Simulation summary

Crystal & Space group & Case & Theory & Remark & Result \\
\hline
Ga3P2As & No. 156 & (11-20)-oriented surface, 3.9 Å thin film & HSE06@PBE & - & calculated smallest direct gap 2.680 eV \\
SrS & - & (001) film, about 9 Å thick, with Pb for the outermost Sr & DFT-LDA & - & E_vac − E_CBM 3.81 eV \\
AlTi5I2 & No. 139 & sheet, 2L & optB88-vdW & - & work function φ 3.80 eV \\
Mo4Ti3ZrSi8 & No. 5 & Ti_Mo⁰ center (next to 6 Si), 32-atom supercell, referenced to the pure elements & PET-MAD-S 1.6 (machine-learned potential) & - & E_form -0.82 eV \\
CuH2 & No. 136 & (100)-oriented surface, 12.5 Å thin film & DFT-LDA & - & average DOS within approximately ±0.2 eV of the Fermi level 0.144 states/eV per atom \\
In4CdMgO8 & No. 216 & - & DFT (PBE) & - & static dielectric constant κ 10.6 \\
W2HfTiO8 & Pmmm & - & DFT (PBEsol) & doubtful: the cell and its end members may not have kept one structure & WTiO4–WHfO4 mixing energy (Pmmm endmembers as reference) 2.984 meV per atom \\
SnZn2SiN4 & No. 7 & - & HSE06@PBE & - & calculated energy band gap 2.91 eV \\
MgCa & No. 65 & (100)-oriented surface, 3.9 Å thin film & PBE+D3 & - & average DOS within approximately ±0.2 eV of the Fermi level 0.916 states/eV per atom \\
Janus SnSSe & No. 156 & sheet, 3L & HSE06@PBE & doubtful & E_vac − E_CBM 5.58 eV \\
FeB-type TiSi & - & - & r2SCAN+rVV10 & - & average DOS within approximately ±0.2 eV of the Fermi level 0.271 states/eV per atom \\
SnGeSeTe & No. 6 & - & r2SCAN+rVV10 & - & unit-cell parameter a 4.751 Å; b 4.108 Å; unit-cell parameter c 11.49 Å \\